compound  method  remark  Allen–Feldman thermal conductivity κAF at 300 K [W m-1 K-1]  thermal diffusivity at 300 K [mm²/s]
amorphous Si56Al37Zr7 oxynitride with 6% N  r²SCAN+rVV10  a learned potential made the glass; this method failed its lab check; its conductivities tend to be low  0.970  0.478
melt-quenched amorphous 66ZrO2-34HfO2 (mol%)  r²SCAN+rVV10  a learned potential made the glass; this method failed its lab check; its conductivities tend to be low  0.960  0.374
amorphous Zr33Si31Ti19Hf17 oxide  r²SCAN+rVV10  a learned potential made the glass; this method failed its lab check; its conductivities tend to be low  0.826  0.359
melt-quenched amorphous 12.1Na2O–13.5K2O–15.9BaO–4.3Al2O3–54.2P2O5 (mol%)  r²SCAN+rVV10  a learned potential made the glass; this method failed its lab check; its conductivities tend to be low  0.443  0.235
amorphous C64H36 at 2.627 g/cm³  r²SCAN+rVV10  a learned potential made the glass; the glass is under strong stress; this method failed its lab check; its conductivities tend to be low  1.66  0.844
melt-quenched amorphous 77SiO2-23CaO (mol%)  r²SCAN+rVV10  a learned potential made the glass; this method failed its lab check; its conductivities tend to be low  0.856  0.465
melt-quenched amorphous 43.9In2O3-36GeO2-20.1ZrO2 (mol%)  r²SCAN+rVV10  a learned potential made the glass; this method failed its lab check; its conductivities tend to be low  0.758  0.310
melt-quenched amorphous Hf0.71La0.23Al0.06O1.006N0.566  r²SCAN+rVV10  a learned potential made the glass; this method failed its lab check; its conductivities tend to be low  0.749  0.326
melt-quenched amorphous 83SiO2-17CaO (mol%)  r²SCAN+rVV10  a learned potential made the glass; this method failed its lab check; its conductivities tend to be low  0.873  0.495
melt-quenched amorphous C86H14 (density 2.165 g/cm³)  r²SCAN+rVV10  a learned potential made the glass; this method failed its lab check; its conductivities tend to be low  1.57  0.899
amorphous Si63La37 oxynitride with 30% N  r²SCAN+rVV10  a learned potential made the glass; this method failed its lab check; its conductivities tend to be low  0.672  0.339
melt-quenched amorphous 73.4SnO2-22.2Ga2O3-4.4In2O3 (mol%)  r²SCAN+rVV10  a learned potential made the glass; this method failed its lab check; its conductivities tend to be low  0.833  0.335
melt-quenched amorphous 74.3TiO2-13.8Nb2O5-6Sc2O3-6ZrO2 (mol%)  r²SCAN+rVV10  a learned potential made the glass; this method failed its lab check; its conductivities tend to be low  1.11  0.432
melt-quenched amorphous 58.8SnO2-17.6In2O3-23.5GeO2 (mol%)  r²SCAN+rVV10  a learned potential made the glass; this method failed its lab check; its conductivities tend to be low  0.744  0.305
melt-quenched amorphous Hf0.55Sc0.25Al0.2O0.71N0.71  r²SCAN+rVV10  a learned potential made the glass; this method failed its lab check; its conductivities tend to be low  0.786  0.330
amorphous H50Si50 at 2.073 g/cm³  r²SCAN+rVV10  a learned potential made the glass; this method failed its lab check; its conductivities tend to be low  0.586  0.295